First-principles data

Compound	Theory	Remark	Work of separation [J/m²]
cubic NiMnSb(111)/trigonal Er2O2Se(0001) stack	r2SCAN+rVV10	this method failed a lab check: work of separation	0.988